First-principles data

[a mean-field microkinetic model on optB88-vdW//rev-vdW-DF2 (worse than guessing on published processes)] thermal ALD Mo on Mo(110), pulse sequence MoI₄ → 1,3-cyclohexadiene, doses: 10 Pa for 2 s then 100 Pa for 10 s, with 5 s purges, chd: 1,3-cyclohexadiene (remark: this model missed its lab check; unlimited, CVD-like growth from an endless supply of gas): net Mo growth per cycle (300 °C) = 1.4 atoms/nm², net Mo growth per cycle (400 °C) = 62 atoms/nm²
[HSE06 on r2SCAN+rVV10 geometries] layered hexagonal phase of Ga₀.₇₅Sc₀.₂₅N with a lanthanum cation fraction of 12.5%, constrained to stay flat, unstressed, disorder represented by a single Ga₃₀Sc₁₂La₆N₄₈ quasirandom cell (remark: not checked against measurements): energy relative to the wurtzite phase = 235.5 meV per formula unit
[r2SCAN ΔSCF on r2SCAN+rVV10 geometries] hydroxylated monoclinic HfO₂(1̄11) surface (2.3 terminal OH/nm², 2.3 bridging OH/nm²), I atom (bonded to C, and to Hf of the surface) of intact adsorbed EtI, at a coverage of 0.76/nm² (remark: not checked against measurements): core-level I 3d5/2 binding-energy shift (relative to I bonded to C in gaseous EtI) = -0.34 eV, initial-state part of the I 3d5/2 shift (relative to I bonded to C in gaseous EtI) = 0.99 eV, final-state (screening) part of the I 3d5/2 shift (relative to I bonded to C in gaseous EtI) = -1.33 eV
[transition-state theory on r2SCAN+rVV10 (no better than guessing on published processes)] clean Ru(0001) surface versus an a-SiO₂ surface with 4.1 OH groups per nm², initial uptake of tricarbonyl(trimethylenemethane)ruthenium after the inhibitor (dimethylamino)trimethylsilane (100 Pa; a layer with a one-molecule gap in each cell wherever it stays), P_prec = 10 Pa (remark: this method missed its lab check on sticking probabilities; first steps on ideal surfaces, not a film's selectivity; one patch of a glass that a learned potential made; the reference surface relaxed to a lower form; the slab has a lower form; this approach missed its lab check on selectivity; uptake on Ru(0001) may be too high; uptake on SiO2 is rough): log10 of the uptake rate on Ru(0001) over that on SiO2 (150 °C) = 18.1
[DFT-r2SCAN] 4H-SiC, Ag dopant on a Si site (Ag(Si)), global-minimum configuration found for each charge state (remark: not checked against measurements): relaxation volume (charge 0) = 8.8 Å³, slope of the formation energy with tensile biaxial strain in the (001) plane (charge 0) = -224 meV/%, slope of the formation energy with tensile strain under uniaxial stress along [100] (charge 0) = -89 meV/%
[HSE06 on r2SCAN geometries] amorphous indium gallium zinc oxide with an atomic ratio of In:Ga:Zn = 5:1:6, In atom (bonded to 4 O; 3.74 Å from the defect) at an O vacancy (charge +2; the missing O was bonded to 2 In and 2 Zn; nearest metals Zn at 1.9 Å, In at 2.2 Å, In at 2.3 Å, Zn at 2.6 Å and Ga at 3.2 Å) (remark: such values missed their lab check, which had only other elements; a learned potential made the glass): quadrupole coupling C_Q of ¹¹⁵In = 203 MHz
[HSE06 on r2SCAN geometries] amorphous InGaZnO4, O atom (bonded to 3 In; 3.08 Å from the defect) at an O vacancy (charge 0; the missing O was bonded to 3 In and 1 Zn; nearest metals In at 1.3 Å, In at 2.1 Å, Zn at 2.2 Å, In at 2.9 Å and Ga at 3.0 Å) (remark: such values missed their lab check; a learned potential made the glass): quadrupole coupling C_Q of ¹⁷O = 4.97 MHz
[r2SCAN+rVV10] rutile TiO₂ supercell (8 formula units) containing 1 oxygen vacancy and 2 Ga substituting for Ti, most energetically favorable configuration examined, (101) film epitaxially constrained to the MoO₂ lattice, symmetry P1, ideal rutile parent-cell axes (remark: not checked against measurements; for one orientation of the dopants): lattice constant a = 4.610 Å, lattice constant b = 4.849 Å, lattice constant c = 2.941 Å, volume per formula unit = 32.81 Å³, largest deviation of a cell angle from 90° = 2.6 degrees
[r2SCAN+rVV10] W(110) bearing 3.5 terrace Br per nm², etch step *WBr + *Br → WBr2(g) (the W is an adatom, and takes Br from the terrace), simulation cell with a 1.13 nm² cross-section parallel to the surface: W-Br distance at the transition state (a bond that the reaction forms) = 3.23 Å, W-Br distance at the transition state (a bond that the reaction breaks, shorter of two) = 2.81 Å, W-Br distance at the transition state (a bond that the reaction breaks, longer of two) = 3.55 Å, lower bound on the transition state's imaginary frequency = 76 cm-1
[optB88-vdW//rev-vdW-DF2] C11b MoSi₂: harmonic enthalpy of formation at 298 K = -0.330 eV/atom
[PBEsol on HSE06 geometries] hexagonal GaN, Ga antisite on the N site (Ga(N)), charge 0, spin 1, about C3v symmetry, nucleus: Ga with 4 N at 1.93 to 1.96 Å, 4.98 Å from the atom with the most spin, mean of 6 alike (remark: the isotropic part lacks core polarization): isotropic ⁶⁹Ga hyperfine coupling a = 31.5 MHz, axial ⁶⁹Ga hyperfine coupling b (A∥ = a + 2b) = 2.06 MHz
[HISS] β-Si3N4 (P63/m), vacancy of Si, net spin 0 μB at charge -2 and 1 μB at charge -3 (remark: this method missed its lab check): transition level above valence band (-2/-3) = 3.40 eV, transition level below conduction band (-2/-3) = 3.23 eV